formula; theory; remark; migration barrier of the Ru_Rh–V_Rh complex [eV]
bulk diffusion of Ru in fcc Rh; RPBE; "the same calculation in r2SCAN missed its lab check; not relaxed in its magnetic state"; 2.08